OH-terminated α-cristobalite SiO2(101) with 4.9 OH nm⁻² as single silanols, reaction O-AlEt2* + N2H4 → O-AlEt(NHNH2)* + C2H6 (co-reactant's ligand exchange; following O-H* + AlEt3 → O-AlEt2* + C2H6; the grafted Al is bonded to one O and one OH of the surface), 1.63 nm² supercell
functional: r²SCAN+rVV10
remark: not checked against measurements; includes a rearrangement of the surface
energy of adsorption of the unreacted species (exothermic taken as negative): -1.20 eV

β-Si3N4(0001) terminated with 6.0 NH2 and 6.0 NH groups per nm², reaction N-SiH2(NEt2)* + NH2 → N-SiH(NH2)(NEt2)* + H (ligand's substitution by a radical; following N-H* + SiH2(NEt2)2 → N-SiH2(NEt2)* + HNEt2; the grafted Si is bonded to one NH of the surface), 1.50 nm² surface cell
functional: HSE06-D3(BJ)//r²SCAN+rVV10 with a ωB97M-V cluster correction
remark: not checked against measurements; an electron probably moves on adsorption; the surface has already gained unpaired spins
precursor-state adsorption energy before reaction (negative = bound): -0.47 eV

OH-terminated α-Al2O3(0001) with a bridging-OH coverage of 15.3 per nm², reaction O-AlEt2* + H2O2 → O-AlEt(OEt)* + H2O (oxidant's insertion; following O-H* + AlEt3 → O-AlEt2* + C2H6; the grafted Al is bonded to one O and one OH of the surface), 1.37 nm² surface cell
functional: r²SCAN+rVV10
remark: not checked against measurements
precursor-state adsorption energy before reaction (negative = bound): -0.87 eV
ΔE_rxn from the separated reactants to the separated products: -4.50 eV
reaction energy ΔE, separated reactants → adsorbed products (before desorption): -5.00 eV
desorption energy E_des (gaseous product): 0.50 eV

fully CH3-capped Si(111) (1:1 ratio of CH3 to top-layer Si), etch step (*Si)3Si(CH3) + HCl(g) → (*Si)3SiCl + CH4(g) (HCl replacing CH3), 1.15 nm² surface cell
functional: HSE06-D3(BJ)//r²SCAN+rVV10 with a ωB97M-V cluster correction
remark: not checked against measurements
adsorption energy of the pre-reaction complex (negative if exothermic): -0.13 eV
ΔE (separated reactants → separated products): -1.29 eV
energy of the adsorbed products relative to the separated reactants: -1.39 eV
desorption energy E_des of the volatile product: 0.09 eV